Computed values

InGaZnO<sub>4</sub> (amorphous, low density, 5.53 g/cm³), In atom (bonded to 5 O; to 6 O without the defect; 2.58 Å from the defect) at an O vacancy holding one H (charge +1; as H on metal; the missing O was bonded to 2 In, 1 Ga and 1 Zn; nearest metals Ga at 1.7 Å, Zn at 2.0 Å, In at 2.6 Å, In at 2.9 Å and Ga at 3.2 Å) by LAK on r2SCAN geometries (remark: such values missed their lab check, which had only other elements; a learned potential made the glass) → quadrupole coupling C_Q of ¹¹⁵In 170 MHz